Computed values

Dy2B4O9 in P-1 | r²SCAN | hole mass 12° off the (010) normal: 3.3 mₑ | hole mass 6° off the a-axis: 11 mₑ | hole effective mass at 5° from the normal to the ab plane: 16 mₑ
CsLiN2H4 in P6_222, no. 180 | r²SCAN | in-plane (ab) hole effective mass: 20 mₑ | hole effective mass along the c axis: 3.5 mₑ
Cs2Pm2PuS6 in C2/m | r2SCAN+rVV10 | hole eff. mass (b direction): 1.7 mₑ | m*h,a: 2.0 mₑ | effective mass of holes along c*: 14 mₑ
CsLiUCl5 in C2/c | r2SCAN+U | hole effective mass along the c axis: 7.5 mₑ
Cu2TbNdO2Se2 in P4mm, no. 99 | r²SCAN | in-plane (ab) hole effective mass: 0.66 mₑ | hole effective mass along the c axis: 3.3 mₑ
SnPdCa2O6 in P2_1/c, no. 14 | r²SCAN | hole effective mass at 6° from the normal to the ab plane: 3.0 mₑ | hole effective mass perpendicular to that direction: 2.1 mₑ
NaAgZn2Cl6 in C2/c | r2SCAN+rVV10 | hole mass 10° off the a-axis: 2.3 mₑ | hole eff. mass (b direction): 5.2 mₑ | hole effective mass at 10° from the normal to the ab plane: 14 mₑ
K2NiF4-type MnSr2O4 | r2SCAN+U | in-plane (ab) hole effective mass: 3.7 mₑ | hole effective mass along the c axis: 1.3 mₑ
CdOH in C2/m, no. 12 | r2SCAN+rVV10 | hole eff. mass (b direction): 0.49 mₑ | hole effective mass at 10° from the normal to the ab plane: 0.76 mₑ | hole mass 10° off the a-axis: 3.3 mₑ
BeCsPO4 in Pnma, no. 62 | r²SCAN | hole eff. mass (b direction): 1.1 mₑ | hole effective mass along the c axis: 1.2 mₑ
Ti3TeS8 in R-3m, no. 166 | r2SCAN+rVV10 | in-plane (ab) hole effective mass: 0.80 mₑ | hole effective mass along the c axis: 9.3 mₑ
C12H16FeN2O8 in P-1, no. 2 | r2SCAN+rVV10 | hole effective mass at 18° from the normal to the ab plane: 16 mₑ
ScBiNa2S4 in P2/m, no. 10 | r²SCAN | hole mass 7° off the a-axis: 0.39 mₑ | hole eff. mass (b direction): 2.0 mₑ | hole effective mass at 7° from the normal to the ab plane: 3.9 mₑ
SrBiO2Br in Cmcm | r²SCAN | m*h,a: 1.0 mₑ | hole effective mass along the c axis: 4.5 mₑ
GaSeF in Pnnm, no. 58 | r2SCAN+rVV10 | hole eff. mass (b direction): 0.50 mₑ | m*h,a: 3.3 mₑ | hole effective mass along the c axis: 6.3 mₑ
NaO2 in Pbca, no. 61 | r²SCAN | m*h,a: 4.1 mₑ | hole eff. mass (b direction): 5.6 mₑ | hole effective mass along the c axis: 6.0 mₑ
RuMg2LiH7 in P6_3/mmc, no. 194 | r²SCAN | in-plane (ab) hole effective mass: 6.4 mₑ | hole effective mass along the c axis: 5.1 mₑ
Pd2PaLiAs2 in P-3m1, no. 164 | r²SCAN | in-plane (ab) hole effective mass: 1.4 mₑ | hole effective mass along the c axis: 2.2 mₑ
Sr2AlRuO6 in R-3m | r²SCAN | in-plane (ab) hole effective mass: 3.5 mₑ | hole effective mass along the c axis: 8.3 mₑ
C22H20N2O8 in P-1, no. 2 | r2SCAN+rVV10 | hole mass along an axis tilted 15° from [01−1]: 3.3 mₑ | hole mass along an axis tilted 13° from [1−10]: 28 mₑ
CaZrSi6O15·2H2O in C2/m, no. 12 | r²SCAN | hole mass along an axis tilted 12° from [10−1]: 5.4 mₑ | hole mass along an axis tilted 21° from [101]: 5.9 mₑ
C18H14O in P-1, no. 2 | r2SCAN+rVV10 | hole mass along an axis tilted 8° from [101]: 4.5 mₑ | hole mass along an axis tilted 13° from [10−1]: 7.6 mₑ | hole mass 8° off the (010) normal: 25 mₑ
Sn2TlCs2Br7 in I4/mmm, no. 139 | r2SCAN+rVV10 | in-plane (ab) hole effective mass: 0.12 mₑ
GaAuSe2 in I-42m, no. 121 | r2SCAN+rVV10 | in-plane (ab) hole effective mass: 0.54 mₑ | hole effective mass along the c axis: 1.1 mₑ